Simulation summary

bare Rh(111) surface, C atom (in C4H10AlO; bonded to 3 H and Al) of reacted AlMe2(OiPr) (split into C4H10AlO (on Rh) and CH3 (on Rh)), surface concentration Γ = 1.01 nm⁻² | RPBE ΔSCF on r²SCAN+rVV10 geometries (remark: its lab check passed, but had no case like this; other products may be lower) | C 1s core-level binding energy (CLBE, Fermi-level reference, aligned to one measured peak): 283.40 eV
GeTe (space group R3m, rhombohedral), polar rhombohedral structure, in tension along [10-10], other stresses relaxed | r2SCAN | d_min(Ge–Te) at peak stress (neighbor pairs of the unstrained lattice): 2.8 angstrom | largest separation of initially neighbouring germanium and tellurium atoms at the highest stress reached: 3.33 angstrom
tetragonal (P42/nmc) Hf0.5Zr0.5O2 with Si on 6.25% of the cation sites, clamped to the polar phase's (111) plane at +2% biaxial strain, in its own lowest orientation, one quasi-random Hf15Zr15Si2O64 cell | r²SCAN+rVV10 (remark: not checked against measurements; the tetragonal cell is distorted, and is tetragonal only on average) | short lattice constant of the pseudocubic cell: 5.048 angstrom | bpc (apc ≤ bpc ≤ cpc): 5.136 angstrom | longest cell edge in the pseudocubic setting: 5.217 angstrom
splitting of chemisorbed CH2OH into adsorbed CHOH and a hydrogen adatom on Si-terminated Mo5Si3(110) | optB88-vdW//rev-vdW-DF2 (remark: not checked against measurements) | ΔE_rxn (species adsorbed separately): 0.05 eV
an interstitial O2 molecule in amorphous In-Ga oxide (In:Ga = 2:1), charge -2, as a peroxide ion, with O bonded to Ga at 2.00 Å, In at 2.14 Å, and O bonded to Ga at 2.11 Å, In at 2.19 Å | r2SCAN (remark: a learned potential made the glass) | distance between the two bonded oxygen atoms: 1.466 angstrom | highest harmonic wavenumber of the defect with the host atoms frozen: 901 cm⁻¹ | mean Bader atomic charge QB of the specified O atoms: -0.70 e
gaseous Ti(SiH3)Cl3⁻, doublet, anion of: trichloro(silyl)titanium | ωB97X-D3(BJ) | ZPVE: 0.739 eV | lowest normal-mode frequency (harmonic): 22 cm⁻¹ | highest harmonic frequency: 2134 cm⁻¹
an isolated pair of neutral Ar and Bi atoms, lowest electronic state found, spin-unrestricted | scalar-relativistic r²SCAN | spin-squared expectation value ⟨S²⟩ at 2.2 Å: 0.75 | spin-squared expectation value ⟨S²⟩ at 2.4 Å: 0.75 | spin-squared expectation value ⟨S²⟩ at 2.6 Å: 3.75 | spin-squared expectation value ⟨S²⟩ at 2.8 Å: 3.75 | spin-squared expectation value ⟨S²⟩ at 3 Å: 3.75 | spin-squared expectation value ⟨S²⟩ at 3.25 Å: 3.75
vacancy on the O sublattice at the 180° ferroelectric domain wall on (010) in polar orthorhombic (Pca2₁) HfO2, with the tetragonal pattern reversed and the polar layers in register, which is locally Pbca, at +1% biaxial strain across the polar axis, charge 0, defect at (0.25, 0.25, 0.25) of the non-polar parent's cell, 4-fold O site, one defect per 53 Å² of wall, wall moving with oxygen crossing the cation plane | PBEsol on r²SCAN+rVV10 geometries (remark: not checked against measurements) | barrier to the wall stepping through the defect in the more favorable direction: 0.860 eV | domain-wall step barrier through the defect, harder direction: 0.871 eV | overall energy barrier for the domain wall to pass the defect, easier direction: 0.860 eV | overall barrier to wall passage through the defect, higher-barrier direction: 0.871 eV | domain-wall propagation barrier in the absence of the defect, at equal wall area: 0.836 eV
hydrolysis of Si(NHSiH3)(OSiH3)(OH)-NHSiH3 (a SiON cluster model) at the Si-N bond by liquid water, associative reaction in pure water with 3 more waters included explicitly | ωB97M-V/SMD//B3LYP-D4 (remark: this method missed its lab check) | reactant-complex free energy at 25 °C, referenced to the free reactants: 17.3 kJ/mol | Gibbs free energy at 25 °C of adduct intermediate Int1 referenced to the infinitely separated reactants: 86.7 kJ/mol | Gibbs free energy of the second intermediate (adduct) relative to the separated reactants at 25 °C: 24.7 kJ/mol | ΔG(separated reactants → product complex) at 25 °C: -11.4 kJ/mol
zincblende AlP (space group F-43m, cubic), In_Al defect, neutral defects at 1e20 cm⁻³ | HSE06 (partly with r²SCAN force constants) + T-matrix and Boltzmann transport (remark: the same calculation in r2SCAN missed its lab check) | mean phonon-defect scattering rate at 1 THz (force-constant perturbation only): 0.0054 ns⁻¹ | mean phonon-defect scattering rate at 1.5 THz (force-constant perturbation only): 0.035 ns⁻¹ | mean phonon-defect scattering rate at 2 THz (force-constant perturbation only): 0.18 ns⁻¹ | mean phonon-defect scattering rate at 3 THz (force-constant perturbation only): 4.0 ns⁻¹ | mean phonon-defect scattering rate at 4 THz (force-constant perturbation only): 29 ns⁻¹ | mean phonon-defect scattering rate at 6 THz (force-constant perturbation only): 14 ns⁻¹
amorphous In-Ga-Zn oxide (In:Ga:Zn = 5:1:3), 24 Zn atoms, defect-free, quenched sample 2 | r²SCAN with semicore states (remark: such values missed their lab check; a learned potential made the glass) | mean absolute ⁶⁷Zn quadrupolar coupling constant C_Q over all sites: 22.1 MHz | mean absolute ⁶⁷Zn C_Q of the 17 ZnO4 sites: 24.8 MHz | mean absolute ⁶⁷Zn C_Q of the 7 ZnO5 sites: 15.6 MHz
the reaction Ru(acac)* → Ru* + acac* on Ru/Si-terminated CsCl-type RuSi(110), acac: acetylacetonate | optB88-vdW//rev-vdW-DF2 (remark: this method puts whole depositions too far uphill) | ΔE_rxn (species adsorbed separately): 0.72 eV
free-standing (011) slab of polar orthorhombic (Pca21) ZrO2 with 12 cation layers, polar axis [001], no adsorbates, faces labeled by the initial (as-cut) polarization direction | r²SCAN+rVV10 (remark: this method missed its lab check; the film left that phase as it relaxed, and what it became depends on the search) | cation layer 1–2 spacing change vs. bulk (layer 1 at the positive polar face): -36.5 % | cation layer 2–3 spacing change vs. bulk (layer 1 at the positive polar face): 39.1 % | cation layer 3–4 spacing change vs. bulk (layer 1 at the positive polar face): -27.1 % | cation layer 4–5 spacing change vs. bulk (layer 1 at the positive polar face): 30.9 % | cation layer 5–6 spacing change vs. bulk (layer 1 at the positive polar face): -23.7 % | cation layer 6–7 spacing change vs. bulk (layer 1 at the positive polar face): 28.8 %
vapor-phase oxidative addition (OA) step Mo(CO)5 + H2O → MoH(OH)(CO)5 | ωB97X-D3(BJ) | d(O–H) of the broken bond in the product: 3.64 angstrom | Mayer bond order between the formerly bonded O and H atoms in the product: 0.02 | new Mo–O bond length in the product: 2.06 angstrom | product Mayer bond order for the newly created Mo–O bond: 0.94 | new Mo–H bond length in the product: 1.72 angstrom | product Mayer bond order for the newly created Mo–H bond: 0.69
a-InGaO (In:Ga = 1:1), Ga atom (bonded to 6 O; 3.22 Å from the defect) at an O vacancy (charge +2; the missing O was bonded to 1 In and 2 Ga; nearest metals Ga at 1.8 Å, In at 2.3 Å, Ga at 2.7 Å, Ga at 2.8 Å and In at 3.2 Å) | HSE06 on r²SCAN geometries (remark: such values missed their lab check; a learned potential made the glass; includes a lasting rearrangement of the glass) | nuclear quadrupole coupling constant C_Q of ⁷¹Ga: -11.2 MHz
single gas-phase pair of neutral Ir and Pb atoms, lowest state found, referenced to the free atoms | scalar-relativistic ωB97M-V (remark: not checked against measurements; lacks spin-orbit coupling, which matters here) | two-body interaction energy at 2 Å separation: 0.881 eV | two-body interaction energy at 2.2 Å separation: -2.149 eV | two-body interaction energy at 2.4 Å separation: -2.921 eV
the gas-phase dissociation WHCl5 → WCl5 + H | r²SCAN-D4//ωB97X-D3(BJ) (remark: not checked against measurements) | bond strength (BDE, 0 K): 1.44 eV
4H-SiC(0001), with one OH on each top Si atom, ordered monolayer of the silanetriol C18H40O3Si (O-H* + R-Si(OH)3 → O-Si(OH)2R* + H2O, R = octadecyl), surface density 4.88 molecules per nm², 2 in each cell | optB88-vdW on rev-vdW-DF2 geometries (remark: this kind of calculation missed its lab check; on the hexagonally stacked one of this polytype's two terraces; such changes were mostly too negative; the silanes aren't cross-linked) | work function change upon coating (vacuum level shift, no band bending): 0.86 eV
layered hexagonal AlN alloyed with Li and V (16.7% and 16.7% of the cation sublattice, respectively), flat layers imposed, fully relaxed, single Al32Li8V8N48 SQS | LDA (remark: not checked against measurements; a structure wasn't relaxed in its final electronic state; a structure has almost no gap, so the k-mesh may be too coarse; an electronic state is unsure; sensitive to the k-mesh or electronic state) | energy above the wurtzite phase: -11.2 meV per formula unit
a-InGaZnO4 at a low density of 4.75 g/cm³, O atom (bonded to 1 In, 1 Ga and 1 Zn at 1.82 to 2.05 Å), non-defective cell, melt-quench realization 3 | LAK on r²SCAN geometries (remark: such values missed their lab check; a learned potential made the glass) | ¹⁷O quadrupolar coupling constant C_Q: 4.41 MHz
MoSe2(bottom)/WSe2(middle)/MoSe2(top) trilayer in AbA BaB AbA registry, stacking written from the bottom layer up, anion sites capitalized, lattice mismatch fully accommodated by strain | LDA (remark: not checked against measurements) | interlayer distance between the facing atomic planes of layers 1 and 2 from the bottom: 3.060 angstrom | interlayer distance between the facing atomic planes of layers 2 and 3 from the bottom: 3.060 angstrom
gas-phase reaction W(NMe2)6 → WH(NMe2)5 + MeN=CH2 | ωB97M(2)//PBE0-D3(BJ) (remark: not checked against measurements) | enthalpy of activation, ΔH‡, at T = 298 K for one step: 264.1 kJ/mol
aqueous cleavage of the Si-O bond of SiF3-OB(OH)3⁻ (a cluster model of borosilicate glass) by water, associative reaction in pure water with 3 more waters included explicitly | B3LYP-D4/C-PCM (remark: this method missed its lab check; rough, as its top isn't a saddle) | G(top) − G(bottom) at 25 °C for the two points that set the ωB97M-V barrier: 26.6 kJ/mol
a-WO3 surface (4.1 OH nm⁻²) representing the native oxide of tungsten, Mo(C6H6)2 adsorbed, A = 1.46 nm² per cell | transition-state theory on rev-vdW-DF2//r²SCAN+rVV10 (remark: not checked against measurements; a structure isn't fully relaxed; an electron probably moves on adsorption; may be too low, as electrons probably enter the slab's coarsely sampled conduction band; one patch of a glass that a learned potential made; the adsorbed molecule is an ion) | activation energy for molecular desorption from the Arrhenius equation at 250 °C: 1.11 eV | decadic logarithm of the molecular desorption rate constant in s⁻¹ at 150 °C: 3.3 | decadic logarithm of the molecular desorption rate constant in s⁻¹ at 250 °C: 5.8 | decadic logarithm of the molecular desorption rate constant in s⁻¹ at 350 °C: 7.5 | decadic logarithm of the molecular desorption rate constant in s⁻¹ at 450 °C: 8.7